1. MoO(NH2)Cl4* → MoOCl4* + NH2* on the Mo/N-terminated β-Mo2N(001) surface: rev-vdW-DF2 (remark: this method missed its lab check; the barrier may be too low, as DFT didn't follow the whole path) activation barrier from the adsorbed reactant 0.42 eV
2. hafnon (HfO4Si), Si on the Hf site, ground-state structure at each charge state q: r2SCAN (remark: not checked against measurements) relaxation volume (charge -2, Fermi level at the valence band top) 10.6 Å³, relaxation volume (charge -2, Fermi level at the conduction band bottom) 2.6 Å³, slope of the formation energy with tensile biaxial strain in the (001) plane (charge -2, Fermi level at the valence band top) -184 meV/%, slope of the formation energy with tensile strain under uniaxial stress along [100] (charge -2, Fermi level at the valence band top, minimum over orientations) -92 meV/%, slope of the formation energy with tensile strain under uniaxial stress along [100] (charge -2, Fermi level at the valence band top, maximum over orientations) -82 meV/%
3. 4H-CSi, Ga atom occupying a Si lattice site, 4H structure, defect charge 0, electron spin 1/2, hexagonal silicon lattice position, roughly C1 symmetry: HSE06 net spin on all the C atoms 0.94 electrons, net spin on all the Ga atoms 0.03 electrons, net spin on all the Si atoms 0.03 electrons
4. reaction Rh(hfac)(CO)2(g) + 1/2 Si2H6(g) → Rh(s) + SiH3OC(CF3)(CHC(CF3)(O))(g) + 2 CO(g), hfac: hexafluoroacetylacetonate: optB88-vdW//rev-vdW-DF2 (remark: this method missed its lab check, putting depositions too far uphill) electronic reaction energy 0.84 eV, reaction free energy with each gas at 1 bar (200 °C) -0.32 eV, reaction free energy with each gas at 1 bar (300 °C) -0.54 eV, reaction free energy with each gas at 1 bar (400 °C) -0.77 eV
5. single Mo adatom on the Cu(111) surface whose outermost layer is one-quarter In: r2SCAN+rVV10 (remark: functionals disagree on its spin; the added element's arrangement is assumed) distance to the nearest Cu atom (at the easiest hop's saddle) 2.43 Å, height above the clean surface's outermost atom (at the easiest hop's saddle) 1.43 Å, Bader charge (at the easiest hop's saddle) 0.35 e, magnitude of its Hirshfeld spin moment (at the easiest hop's saddle) 3.98 μB
6. cyclo[CH(SiI)CHCHCHCH] adsorbed on Si-terminated NiSi2(111): rev-vdW-DF2 shortest bond from adsorbate Si to surface Si 2.40 Å, shortest bond from adsorbate Si to surface Ni 2.41 Å, shortest bond from adsorbate C to surface Si 1.97 Å, I-Si bond length within the adsorbate 2.55 Å, Si-C bond length within the adsorbate 1.94 Å, longest C-C bond length within the adsorbate 1.59 Å
7. amorphous In-Ga-Zn oxide (In:Ga:Zn = 1:2:1), O atom (bonded to 2 In and 1 Ga; 2.94 Å from the defect) at interstitial H (charge +1; as a hydroxyl; nearest metals In at 2.5 Å, Ga at 2.5 Å, In at 2.6 Å, Ga at 3.0 Å and Ga at 3.0 Å): HSE06 on r2SCAN geometries (remark: such values missed their lab check; a learned potential made the glass; includes a lasting rearrangement of the glass) quadrupole coupling C_Q of ¹⁷O 4.79 MHz
8. amorphous In-Zn oxide (In:Zn = 1:3), In atom (with a share of the trapped electrons; neighbours O at 2.11, 2.14 and 2.15 Å; nearest metal Zn at 2.59 Å; 2.41 Å from the defect) at interstitial H (charge -1; as a hydroxyl; nearest metals In at 2.4 Å, Zn at 2.5 Å, Zn at 2.6 Å, Zn at 2.8 Å and Zn at 2.9 Å): HSE06 on r2SCAN geometries (remark: such values missed their lab check, which had only other elements; a learned potential made the glass; it may ionize in a larger cell; metals trap two of the electrons, and in HSE06 such forms are almost never as stable as charge +1; includes a lasting rearrangement of the glass) quadrupole coupling C_Q of ¹¹⁵In -381 MHz, field-gradient asymmetry η 0.05
9. amorphous Si3N4, surface groups: 4.3 NH2/nm² + 4.3 NH/nm², reaction Mo(C6H6)2 → Mo(C6H6)* + C6H6 at a full inhibitor layer of acetic acid (bound by AcOH + NH2* → C2H3O2* + NH3; 4.3 per nm²), 1.16 nm² supercell: r2SCAN+rVV10 (remark: not checked against measurements; a structure isn't fully relaxed; its edge-sharing tetrahedra may be unusually reactive; one patch of a glass that a learned potential made; the slab has a lower form) reaction energy (from the separated reactants to the separated products) 1.25 eV
10. gaseous tris(dimethylamido)aluminium dimer ([Al(NMe2)3]2), N atom (bonded to 2 C and 2 Al; one of 2 alike), molecule in vacuo: r2SCAN+rVV10 bond length N-C 1.48 Å, shortest bond length N-Al 1.96 Å, longest bond length N-Al 1.98 Å
11. gaseous IrCl(CO)⁻, doublet, anion of: carbonylchloroiridium: ωB97X-D3(BJ) Hirshfeld charge on the Ir atom -0.23 e, Hirshfeld charge on the Cl atom -0.45 e, Hirshfeld charge on the carbonyl ligand -0.32 e, Hirshfeld spin population on the Ir atom 1.05, Hirshfeld spin population on the Cl atom 0.01, Hirshfeld spin population on the carbonyl ligand -0.06
12. clean Al0.5Ga0.5N(10-10), reaction NH3(g) → NH2* + H* (dissociative adsorption; NH2 goes to the Ga atom and H to the N atom) at two bonded surface atoms (bare Ga and bare N), 1.27 nm² cell: r2SCAN+rVV10 (remark: not checked against measurements; one random arrangement of the alloy) reaction energy (from the separated reactants to the product) -2.08 eV
13. InGaZnO4 in the amorphous state, 12 O atoms (those within 4 Å of the defect) at an O vacancy (charge 0; the missing O was bonded to 3 In and 1 Ga; nearest metals Ga at 1.8 Å, In at 2.0 Å, In at 2.3 Å, In at 2.6 Å and Ga at 3.6 Å): r2SCAN (remark: not checked against measurements; a learned potential made the glass; it may ionize in a larger cell) mean initial-state O 1s binding-energy shift (relative to the same atoms without the defect) 0.08 eV
14. an isolated pair of neutral B and Cd atoms, lowest electronic state found, classical scattering by the repulsive part of the potential, by centre-of-mass energy: scalar-relativistic LDA (remark: not checked against measurements) momentum-transfer cross section (at 100 eV) 2.46 Å², momentum-transfer cross section (at 300 eV) 1.41 Å², momentum-transfer cross section (at 1000 eV) 0.656 Å², momentum-transfer cross section (at 3000 eV) 0.280 Å²
15. In2Se3 monolayer (α-In2Se3 type), -1% isotropic in-plane strain, all dipoles reversed in unison, cell fixed along the path: r2SCAN (remark: not checked against measurements) switching barrier 45.09 meV per 5-atom cell
16. a-InGaO (In:Ga = 1:1), Ga atom (neighbours O at 1.88, 1.91, 1.91, 1.93 and 1.94 Å; nearest metal Ga at 2.92 Å), defect-free quenched configuration #3: HSE06 ΔSCF on r2SCAN geometries (remark: not checked against measurements; a learned potential made the glass) core-level Ga 2p binding-energy shift (relative to its element's mean in the defect-free film) -0.04 eV